Q: What does optB88-vdW give for NbPt4Ta7 (space group No. 107) (remark: doubtful: it includes the strain energy of another functional's geometry)?
A: The energy of mixing from Nb2Pt and Ta2Pt in the P4/nmm structure is -6.271 meV/atom.

Task: estimate the HSE06 result for CdGaPSe (space group No. 160).
Answer: calculated band gap 1.48 eV

Task: estimate the r2SCAN result for MoPt4 (space group No. 87).
Answer: density of states within about 0.2 eV of the Fermi level 0.875 states/eV per atom

Q: What does r²SCAN0 give for AuScTe2 (space group No. 166)?
A: The calculated band gap is 1.94 eV.

Q: What does DD-r²SCANH give for BeCN2 (space group No. 119) ((001) in-plane biaxial strain of +1.5%)?
A: The calculated band gap is 6.32 eV.

Task: estimate the r2SCAN result for AsInZr2 (space group No. 160).
Answer: volume 22.5 Å³ per atom

Q: What does MACE-MPA-0 (machine-learned potential) give for Ge2MgYZn (space group No. 156)?
A: The volume is 22.2 Å³ per atom.

Task: estimate the r²SCAN+D3(BJ) result for MgGa2GeO6 (space group R3) (on the lattice of MgGa2SnO6).
Answer: static dielectric constant 15.3

Task: estimate the PET-OMAD-S (machine-learned potential) result for Mg2Pd3Sc (space group No. 123).
Answer: formation energy -0.78 eV per atom

Task: estimate the HSE06 result for Ag2AuCu3In3Y3 (space group No. 44).
Answer: formation energy -0.47 eV per atom

Task: estimate the rigid-ion Morse (force field) result for BaSr2CaO4 (space group Cmmm) (-2.4% biaxial strain in the (001) plane).
Answer: energy relative to the unstrained cell 9.261 meV/atom and mean in-plane stress, positive in tension -3.776 GPa

Q: What does r2SCAN give for As3Cs2Mg4Na2Sb (space group No. 107) ((001) biaxial strain, ε_∥ = -3.6%, ε_⊥ = 0)?
A: The energy relative to the unstrained cell is 17.85 meV/atom and the mean in-plane stress, positive in tension is -2.809 GPa.